First-principles data

When Cu2(NO3)4·5H2O [No. 15] is calculated with r²SCAN+U+rVV10, the mean net atomic charge of Cu from Bader analysis is 1.30 e, the mean net atomic charge of N from Bader analysis is 0.90 e, the mean net atomic charge of H from Bader analysis is 0.65 e and the mean net atomic charge of O from Bader analysis is -0.74 e.